Calculated properties

Sn<sub>4</sub>AsTe<sub>3</sub> [P4/mmm] / r2SCAN+rVV10 / 400–700 nm absorption cross section per volume of a sphere in water in the small-particle limit 8.2 μm²/μm³ / 700–1350 nm absorption cross section per volume of a sphere in water in the small-particle limit 1.5 μm²/μm³
MnAl<sub>2</sub>TeO<sub>8</sub> [Cmmm] / r2SCAN+U / electron effective mass m* 4.40 m_e
caesium dinitramide [Pca2<sub>1</sub>] / r2SCAN shifted to the HSE06 gap / refractive index for 589 nm light polarised parallel to the a-axis 1.73 / refractive index n<sub>b</sub> at 589 nm 1.64 / refractive index at 589 nm for light polarized along c 1.75
Cu2O8SmSr2Ta [#123] / r2SCAN+U / ΔE<sub>f</sub> -2.72 eV/atom
hafnium zinc antimonide (Hf<sub>2</sub>ZnSb<sub>3</sub>) [P-4m2] / r²SCAN / electron occupation of the 5p subshell per antimony atom 3.6 / band center ε_5p − E<sub>F</sub> of occupied Sb states -2.93 eV
cubic rubidium hexaiodotellurate(IV) / r2SCAN+rVV10 shifted to the HSE06 gap / α<sub>direct</sub> at λ = 589 nm 3.1 per μm / ideal solar cell efficiency η (thickness L = 0.5 μm, direct absorption) 16.0 %
LaZn2Ge [P4/mmm] / r²SCAN / atomic volume 21.7 Å³ per atom
Sr4InS5 [I4] / r2SCAN+rVV10 / bulk modulus K 54 GPa
Y-Mg-Ga compound YMg<sub>3</sub>Ga<sub>2</sub> [Immm] / r²SCAN / elastic stiffness C44 32.8 GPa / elastic stiffness C55 45.5 GPa / elastic stiffness C66 30.1 GPa
lithium thallium tin bromide (LiTl<sub>2</sub>SnBr<sub>6</sub>) [P2<sub>1</sub>/c] / r2SCAN+rVV10 / ΔE<sub>f</sub> -1.01 eV/atom
Ba-Pd-Zn compound Ba<sub>2</sub>Pd<sub>2</sub>Zn<sub>15</sub> [R-3m] / r²SCAN / imaginary part of the interband dielectric function at 0.5 eV 145 / imaginary part of the interband dielectric function at 0.75 eV 81 / imaginary part of the interband dielectric function at 1 eV 55 / imaginary part of the interband dielectric function at 1.25 eV 37 / imaginary part of the interband dielectric function at 1.5 eV 26 / imaginary part of the interband dielectric function at 2 eV 21
Zr9Ta4Pt [P63/mmc] / r²SCAN / CIELAB lightness 79 / a* value 3 / b* 2 / CIELAB chroma C* 4